Calculated properties

Cu(111) (clean surface), surface Cu atom (bonded to H and 9 Cu, and to Si of the adsorbate; 0.2 Å above the adsorbate-free surface's top heavy atom) beside the adsorbed product of the step SiH2* → SiH* + H* (earlier: SiH4 dissociates at its bond to H, then the fragment gives H to the face), coverage 1.14 per nm² by r2SCAN ΔSCF on r2SCAN+rVV10 geometries (remark: its lab check passed, but had no case like this; the product may have lower forms) → BE(Cu 2p3/2) relative to the Fermi edge with single-line experimental calibration 932.71 eV, ΔBE(Cu 2p3/2) vs. the substrate peak -0.10 eV, initial-state contribution to the substrate-referenced copper 2p3/2 binding-energy shift -0.08 eV, core-hole screening contribution to the Cu 2p3/2 BE shift relative to the substrate signal -0.02 eV